We ran DFT-r2SCAN on Zr6CoAs2 (space group P-62m) and found that its SC gap is 0.23 meV, its spread in the pairing gap Δ is 64 %, its superconducting London penetration depth is 75 nm, its coherence length is 200 nm, its Sommerfeld constant γ including the electron-phonon factor (1 + λ) is 23 mJ/(K² mol of formula units) and its D(EF) including both spins is 0.73 per eV per atom. When TiW3 (space group P4/mmm) is calculated with DFT-r2SCAN, the SC gap is 0.14 meV, the spread in the pairing gap Δ is 46 %, the superconducting London penetration depth is 33 nm, the coherence length is 620 nm, the Sommerfeld constant γ including the electron-phonon factor (1 + λ) is 12 mJ/(K² mol of formula units) and the D(EF) including both spins is 0.85 per eV per atom. When Zr3S (space group Cmcm) is calculated with DFT-r2SCAN, the SC gap is 0.057 meV, the superconducting London penetration depth is 90 nm, the coherence length is 830 nm, the Sommerfeld constant γ including the electron-phonon factor (1 + λ) is 6.6 mJ/(K² mol of formula units), the D(EF) including both spins is 0.49 per eV per atom and the free-carrier plasma frequency is 2.6 eV. We ran DFT-r2SCAN on C₃N₂Zr₅ (space group R3̄m, #166) and found that its SC gap is 0.092 meV, its superconducting London penetration depth is 41 nm, its coherence length is 1400 nm, its Sommerfeld constant γ including the electron-phonon factor (1 + λ) is 6.6 mJ/(K² mol of formula units), its D(EF) including both spins is 0.20 per eV per atom and its free-carrier plasma frequency is 5.6 eV. We ran DFT-r2SCAN on NSi₃Zr₅ (space group P6₃/mcm, #193) and found that its SC gap is 0.081 meV, its superconducting London penetration depth is 90 nm, its coherence length is 670 nm, its Sommerfeld constant γ including the electron-phonon factor (1 + λ) is 9.9 mJ/(K² mol of formula units), its D(EF) including both spins is 0.32 per eV per atom and its free-carrier plasma frequency is 2.7 eV. When AuIrSn₂ (space group P3̄m1, #164) is calculated with DFT-r2SCAN, the SC gap is 0.090 meV, the superconducting London penetration depth is 37 nm, the coherence length is 1500 nm, the Sommerfeld constant γ including the electron-phonon factor (1 + λ) is 5.4 mJ/(K² mol of formula units), the D(EF) including both spins is 0.38 per eV per atom and the free-carrier plasma frequency is 6.5 eV. We ran DFT-r2SCAN on HfN₂Ti (space group R3̄m, #166) and found that its SC gap is 1.7 meV, its spread in the pairing gap Δ is 49 %, its superconducting London penetration depth is 37 nm, its coherence length is 51 nm, its Sommerfeld constant γ including the electron-phonon factor (1 + λ) is 6.6 mJ/(K² mol of formula units) and its D(EF) including both spins is 0.39 per eV per atom. We ran DFT-r2SCAN on AsNiPd (space group P6̄2m, #189) and found that its SC gap is 0.13 meV, its superconducting London penetration depth is 60 nm, its coherence length is 400 nm, its Sommerfeld constant γ including the electron-phonon factor (1 + λ) is 6.7 mJ/(K² mol of formula units), its D(EF) including both spins is 0.63 per eV per atom and its free-carrier plasma frequency is 4.0 eV. We ran DFT-r2SCAN on Al₂BaSi₂ (space group Cmcm, #63) and found that its SC gap is 0.061 meV, its spread in the pairing gap Δ is 200 %, its superconducting London penetration depth is 110 nm, its coherence length is 1300 nm, its Sommerfeld constant γ including the electron-phonon factor (1 + λ) is 2.8 mJ/(K² mol of formula units) and its D(EF) including both spins is 0.16 per eV per atom. We ran DFT-r2SCAN on Al₂BaGe₂Sr (space group P3̄m1, #164) and found that its SC gap is 1.4 meV, its spread in the pairing gap Δ is 40 %, its superconducting London penetration depth is 85 nm, its coherence length is 34 nm, its Sommerfeld constant γ including the electron-phonon factor (1 + λ) is 14 mJ/(K² mol of formula units) and its D(EF) including both spins is 0.42 per eV per atom. We ran DFT-r2SCAN on BaAg5 (space group P6/mmm) and found that its SC gap is 0.11 meV, its superconducting London penetration depth is 47 nm, its coherence length is 720 nm, its Sommerfeld constant γ including the electron-phonon factor (1 + λ) is 14 mJ/(K² mol of formula units), its D(EF) including both spins is 0.65 per eV per atom and its free-carrier plasma frequency is 5.2 eV. We ran DFT-PBEsol on Nb₃P (space group P4₂/n, #86) and found that its SC gap is 0.27 meV, its spread in the pairing gap Δ is 19 %, its superconducting London penetration depth is 120 nm, its coherence length is 95 nm, its Sommerfeld constant γ including the electron-phonon factor (1 + λ) is 10 mJ/(K² mol of formula units) and its D(EF) including both spins is 0.70 per eV per atom.